{"formula": "K(110) on W2C(111) (ζ-Fe2N structure)", "xc": "r²SCAN+rVV10", "work of separation [J/m²]": 1.25, "work of adhesion (at most twice the metal's surface energy) [J/m²]": 0.26, "contact angle [degrees]": 0, "spacing [Å]": 1.92}
{"formula": "ZrAg/6H-SiC (0001) interface", "xc": "r²SCAN", "interface energy [J/m²]": 1.64}
{"formula": "PtCoO₂ (01-12) [R-3m]/barium titanate (110) [P4mm] junction", "xc": "r²SCAN+rVV10", "remark": "this method failed a lab check: work of separation", "work of separation [J/m²]": 0.91}
{"formula": "Ag₂SiS₃ (10-1) [P2₁/c]/Al₅C₃N (0001) [P6₃/mmc] junction", "xc": "r²SCAN+rVV10", "work of separation [J/m²]": 0.41, "shortest distance across [Å]": 2.31, "interface dipole [eV]": 0.24}
{"formula": "zinc tin phosphide (110) [I-42d]/AlInAs₂ (100) [P-4m2] [zincblende (110)] interface", "xc": "HSE", "remark": "not checked against measurements", "valence offset (film less substrate) [eV]": -0.20, "conduction offset (film less substrate) [eV]": 0.11}
{"formula": "beryllium telluride (110) [F-43m]/AlGaAs₂ (112) [P-4m2] [zincblende (110)] junction, coincidence cell 2", "xc": "r²SCAN+rVV10", "work of separation [J/m²]": 1.47, "shortest distance across [Å]": 2.22, "interface dipole [eV]": -0.11}
{"formula": "LaRh (001) [Cmcm]/gadolinium orthogallate (001) [Pnma] junction", "xc": "r²SCAN+rVV10", "shortest distance across [Å]": 2.20, "interface dipole [eV]": -0.67}
{"formula": "molybdenum disulfide (0001) [R3m]/Al₅C₃N (0001) [P6₃/mmc] interface", "xc": "r²SCAN+rVV10 with HSE06 band edges", "valence offset (film less substrate) [eV]": -0.17, "conduction offset (film less substrate) [eV]": -1.06}